{"formula": "bare TiN(100)", "case": "tricarbonyl(trimethylenemethane)ruthenium adsorbed on a full inhibitor layer of pinacolborane (bound by HBpin → HBpin*; 2.2 per nm²), less one molecule per cell,, 1.78 nm² cell", "xc": "transition-state theory on optB88-vdW//r2SCAN+rVV10", "remark": "not checked against measurements; its electronic state is in doubt; the inhibitors move aside, over an unknown barrier; with estimated vibrations", "Arrhenius activation energy of molecular desorption at 250 °C [eV]": 1.29, "log10(k_des/s⁻¹) for molecular desorption at 150 °C": 3.9, "log10(k_des/s⁻¹) for molecular desorption at 250 °C": 6.9, "log10(k_des/s⁻¹) for molecular desorption at 350 °C": 8.9}
{"formula": "clean tungsten (110) surface", "case": "reaction SiH3(NSi2H6) → SiH3* + NSi2H6* at a full inhibitor layer of butanethiol (bound by BuSH → C4H9S* + ½ H2; 6.1 per nm²), less one molecule per cell,, 1.48 nm² cell, gas at 10 Pa", "xc": "transition-state theory on r2SCAN+rVV10", "remark": "not checked against measurements; from a constrained structure, not a true saddle; other bonds change too; the inhibitors move aside, over an unknown barrier; the reference layer relaxed to a lower form; the top may be a constrained point on the way into the layer; with estimated vibrations", "log10(r_net / s⁻¹) per site at 150 °C, competing reactions neglected": -5.8, "log10(r_net / s⁻¹) per site at 250 °C, competing reactions neglected": -4.7, "log10(r_net / s⁻¹) per site at 350 °C, competing reactions neglected": -3.9}
{"formula": "clean copper (111) surface", "case": "reaction Ru(C6H6)(chd) → C12H13Ru* + H* (by C-H scission; Ru(C6H6)(chd) = (benzene)(1,3-cyclohexadiene)ruthenium) at a full inhibitor layer of butanethiol (bound by BuSH → C4H9S* + ½ H2; 6.1 per nm²), less one molecule per cell,, 1.48 nm² cell", "xc": "rev-vdW-DF2//r2SCAN+rVV10", "remark": "not checked against measurements", "apparent barrier (transition state vs. separated reactants) [eV]": 2.51, "activation energy Ea referenced to the adsorbed state [eV]": 3.01, "change in transition-state energy on inhibition, inhibited minus uninhibited, most favourable site on each surface [eV]": 2.20, "reaction energy from the separated reactants to the adsorbed products [eV]": 2.10}
{"formula": "clean ruthenium (0001) surface", "case": "reaction Rh(acac)3 → C15H20O6Rh* + H* (by C-H scission; Rh(acac)3 = tris(acetylacetonato)rhodium) at a full inhibitor layer of (dimethylamino)trimethylsilane (bound by SiMe3(NMe2) → SiC5H14N* + ½ H2; 1.9 per nm²), less one molecule per cell,, 1.57 nm² cell, gas at 10 Pa", "xc": "transition-state theory on rev-vdW-DF2//r2SCAN+rVV10", "remark": "not checked against measurements; a higher saddle may lie on the way; an unconfirmed saddle; with estimated vibrations", "Arrhenius activation energy of the surface reaction starting from the adsorbed state at 250 °C [eV]": 0.22, "log10[k(250 °C)/s⁻¹] for the adsorbed precursor state reacting": 11.0, "log10 of the rate constant of the reverse reaction in s⁻¹ at 250 °C": 6.6, "log10 γ (γ = reaction probability per collision) at 250 °C": 0.0}
{"formula": "OH-terminated amorphous HfO₂ (6.7 OH nm⁻²)", "case": "reaction O-H* + Y(MeCp)3 → O-Y(MeCp)2* + MeCpH (Y(MeCp)3 = tris(methylcyclopentadienyl)yttrium), 1.19 nm² cell", "xc": "rev-vdW-DF2//r2SCAN+rVV10", "remark": "r2SCAN+rVV10 missed its lab check on barriers; a lower path may exist; crowded by its periodic images; one patch of a glass that a learned potential made", "activation energy Ea referenced to the adsorbed state [eV]": 0.51}
{"formula": "OH-terminated amorphous SiO₂ (4.1 OH nm⁻²)", "case": "reaction O-H* + AlH3(NMe3) → O-AlH2(NMe3)* + H2 (AlH3(NMe3) = trihydrido(trimethylamine)aluminium), 1.45 nm² cell, gas at 10 Pa", "xc": "transition-state theory on optB88-vdW//r2SCAN+rVV10", "remark": "r2SCAN+rVV10 missed its lab check on sticking probabilities; one patch of a glass that a learned potential made; the slab has a lower form", "log10(r_net / s⁻¹) per site at 150 °C, competing reactions neglected": 4.4, "log10(r_net / s⁻¹) per site at 250 °C, competing reactions neglected": 4.4, "log10(r_net / s⁻¹) per site at 350 °C, competing reactions neglected": 4.3, "log10(r_net / s⁻¹) per site at 450 °C, competing reactions neglected": 4.3}
{"formula": "wurtzite CoO(0001) with 5.7 bridging OH per nm² (a model of cobalt's native oxide)", "case": "H2O adsorbed on a full inhibitor layer of butylphosphonic acid (bound by BuPO3H2 → PC4H10O3* + H*; 2.8 per nm²), 1.40 nm² cell", "xc": "r2SCAN+rVV10", "remark": "this method missed its lab check on layers' densities and losses; includes a rearrangement of the surface", "molecular adsorption energy (negative if bound) [eV]": -0.48}